DFT results

Calculations on a two-dimensional structure of Mo₂WS₅Te (Cm, #8) (1 layer) with r2SCAN+D3(BJ) (remark: doubtful) yield an ionization energy of 5.36 eV.

Calculations on the (112̄0) VBaF₆ surface (R3̄m, #166) (11.1 Å film) with HISS yield an ionization energy of 9.50 eV.

Calculations on the (11-20) surface of Al2PSb (R3m) (4.1 Å film) with BEEF-vdW yield an ionization energy of 5.76 eV.

With DFT (LDA), we obtain for a two-dimensional structure of ordered Hf₀.₈Zr₀.₂Se₂ (C2/m, #12) (1 layer) an ionization energy of 5.70 eV.